Calculated properties

r2SCAN+rVV10 predicts that orthorhombic ordered K$_{0.5}$Li$_{0.5}$AuO$_2$(100) (space group Pmmm) has an ionization potential (semilocal DFT) of 3.92 eV and an electron affinity E$_{ea}$ calculated with a semilocal XC functional of 2.33 eV. r2SCAN+rVV10 predicts that α-zinc dichloride(101) (atoms: as cut) has an ionization potential (semilocal DFT) of 8.75 eV and an electron affinity E$_{ea}$ calculated with a semilocal XC functional of 4.24 eV. r2SCAN+rVV10 gives trigonal InSnF$_3$(0001) (space group P$\bar{3}$) (against: Si) an ionization potential (semilocal DFT) of 5.40 eV and an electron affinity E$_{ea}$ calculated with a semilocal XC functional of 2.84 eV. r2SCAN+rVV10 gives the (111) surface of SrOsO5 (space group Pbcm) an ionization potential (semilocal DFT) of 7.05 eV and an electron affinity E$_{ea}$ calculated with a semilocal XC functional of 5.52 eV. r2SCAN predicts that the (11-20) surface of SrNiF6 (space group R-3m) (against: water) has an ionization potential (semilocal DFT) of 9.56 eV and an electron affinity E$_{ea}$ calculated with a semilocal XC functional of 7.46 eV. r2SCAN gives the (100) surface of NbIBr (space group F-43m) an ionization potential (semilocal DFT) of 4.58 eV and an electron affinity E$_{ea}$ calculated with a semilocal XC functional of 3.09 eV. r2SCAN+rVV10 predicts that trigonal ZnInIO$_6$(0001) (space group P312) has an ionization potential (semilocal DFT) of 8.40 eV and an electron affinity E$_{ea}$ calculated with a semilocal XC functional of 7.27 eV. r2SCAN+rVV10 gives the (1-10) surface of TlSbF8 (space group P-1) an ionization potential (semilocal DFT) of 10.39 eV and an electron affinity E$_{ea}$ calculated with a semilocal XC functional of 6.79 eV. r2SCAN+rVV10 predicts that tetragonal NaAg$_2$TaSe$_4$(001) (space group I$\bar{4}$2m) has an ionization potential (semilocal DFT) of 5.91 eV and an electron affinity E$_{ea}$ calculated with a semilocal XC functional of 4.09 eV. r2SCAN+rVV10 gives rhombohedral BeNiF$_6$(11$\bar{2}$6) (space group R$\bar{3}$) an ionization potential (semilocal DFT) of 10.61 eV and an electron affinity E$_{ea}$ calculated with a semilocal XC functional of 8.88 eV. r2SCAN predicts that hexagonal Al$_3$BC$_3$(10$\bar{1}$0) (space group P6$_3$/mmc) has an ionization potential (semilocal DFT) of 4.82 eV and an electron affinity E$_{ea}$ calculated with a semilocal XC functional of 2.68 eV. r2SCAN+rVV10 predicts that 2H-lead diiodide(0001) (space group P$\bar{3}$m1) has an ionization potential (semilocal DFT) of 6.38 eV and an electron affinity E$_{ea}$ calculated with a semilocal XC functional of 3.80 eV.